formula & space group & theory & result \\
\hline
InSnSe2 & R-3m & r2SCAN+rVV10 & indium 5s density of states at the Fermi energy per eV per indium atom 0.57; indium 5p density of states at the Fermi energy per eV per indium atom 0.091; tin 5s density of states at the Fermi energy per eV per tin atom 0.083; tin 5p density of states at the Fermi energy per eV per tin atom 0.35; selenium 4p density of states at the Fermi energy per eV per selenium atom 0.31 \\
Ba2CaNpO6 & P21/c & r2SCAN+U & Np-projected spin moment magnitude from a calculation with spin-orbit coupling 0.98 Bohr magnetons \\
C7H13IO5 & C2 & r2SCAN+rVV10 & enthalpy of formation -0.44 eV/atom \\
LaYAg3 & Cmcm, orthorhombic & r2SCAN meta-GGA & mean Bader atomic volume of lanthanum 23.8 Å3; mean Bader atomic volume of yttrium 18.4 Å3; mean Bader atomic volume of silver 27.3 Å3 \\
Mg2Nb2O7 & C2/m, monoclinic & r2SCAN meta-GGA & rate of change of the band gap with pressure -19.1 meV/GPa; calculated bandgap volume deformation potential α_V 2.03 eV; calculated volume deformation potential of the minimum direct band gap 1.42 eV; bulk modulus B 106 GPa \\
Fr2KRhF6 & Fm-3m, cubic & r2SCAN meta-GGA & volume per atom 19.2 Å^3/atom \\
CrPt5Sb & P4/mmm & r2SCAN meta-GGA & magnetization 0.34 T; spin polarisation at the Fermi level 72 % \\
melilite-type Eu2Be2SiO7 & - & r2SCAN meta-GGA & site-resolved magnetic moment (Eu) 5.96 Bohr magnetons \\
LaPd4P2 & P42/mnm, tetragonal & r2SCAN meta-GGA & unscreened Drude plasma energy 3.36 eV; smallest principal value of unscreened ħω_p 2.84 eV; energy of the lowest plasmon mode 15.50 eV; −ε′/ε″ (633 nm) 0.04; solar-weighted absorptance of an optically thick sample 45 %; T_vis of a 10 nm film 31 % \\
C30H24MnN4O8 & P-1 & r2SCAN+rVV10 & C11 38.7 GPa; C12 16.2 GPa; C13 23.8 GPa; C22 17.5 GPa; C23 14.7 GPa; C33 41.9 GPa \\
La3PtO7 & Cmcm, orthorhombic & r2SCAN meta-GGA & (ρλ)_max (worst transport axis) 110 ×10⁻¹⁶ Ω m²; current spin polarization -100 % \\
C9H11NO5S & P21, monoclinic & r2SCAN+rVV10 & volume per atom 9.4 Å^3/atom \\
Na6ZnBr6Cl2 & Fm-3m, cubic & r2SCAN+rVV10 & volume per atom 25.3 Å^3/atom \\
C16H13BF2O3 & P-1, triclinic & r2SCAN+rVV10 & C–H nearest-neighbor distance 1.08 Å; C–O nearest-neighbor distance 1.31 Å; d_NN(C–C) 1.37 Å; B–F nearest-neighbor distance 1.38 Å \\
Tl2PaTaO6 & Fm-3m, cubic & r2SCAN meta-GGA & calculated E_g 2.11 eV \\
Sc3MoO7 & C2221, orthorhombic & r2SCAN+U & mean Bader atomic volume of scandium 8.7 Å3; mean Bader atomic volume of molybdenum 9.3 Å3; mean Bader atomic volume of oxygen 12.9 Å3 \\